Simulation summary

compound	space group	system	functional	minimum principal value of the onsite force-constant tensor Φii of the cadmium atom [eV/Å²]	on-site force constant of Cd along the intermediate principal axis [eV/Å²]	on-site force constant of Cd along the stiffest direction [eV/Å²]
beta-gallium(III) oxide	C2/m	substitutional Cd impurity at the Ga site (Cd_Ga), q = -1 defect at the Ga(oct) position	DFT (r2SCAN)	9.2	15.8	17.4